Computed values

Task: estimate the BEEF-vdW result for monoclinic CdCu2PbSTe3 in Cm.
Answer: DOS within ~0.2 eV of EF 0.353 states/eV per atom

Task: estimate the BLYP result for cubic TiZn4Zr in F-43m (+2.25% biaxial strain in the (001) plane).
Answer: DOS within ~0.2 eV of EF 0.723 states/eV per atom, DOS spin polarization near EF -24.30 % and maximum local spin moment 1.236 μ_B

Q: What does HSE06 give for cubic Nb3Zr in Fm-3m?
A: The DOS within ~0.2 eV of EF is 1.323 states/eV per atom and the mean Fermi velocity ⟨vF⟩ is 5.487 10⁵ m/s.

Q: What does OFR2 give for tetragonal Ag2RhTi in I4/mmm (at 3 GPa)?
A: The DOS within ~0.2 eV of EF is 0.426 states/eV per atom and the mean Fermi velocity ⟨vF⟩ is 3.972 10⁵ m/s.

Task: estimate the HSE06 result for V2MoRh in Fm-3m.
Answer: DOS within ~0.2 eV of EF 0.911 states/eV per atom, Voigt–Reuss–Hill shear modulus 111.2 GPa, E_VRH 291.7 GPa, C11 435.8 GPa, C12 169.8 GPa and C44 98.62 GPa

Q: What does r2SCAN give for monoclinic CNVZr2 in C2?
A: The DOS within ~0.2 eV of EF is 0.426 states/eV per atom.

Q: What does WC give for cubic Cu7Ga in Fm-3m (on the lattice of Cu7Si) (remark: doubtful: the k-mesh, or the interpolation on it, may be too coarse)?
A: The DOS within ~0.2 eV of EF is 0.249 states/eV per atom.

Task: estimate the PBEsol result for Ir2PdZn3 in Cmmm.
Answer: DOS within ~0.2 eV of EF 0.460 states/eV per atom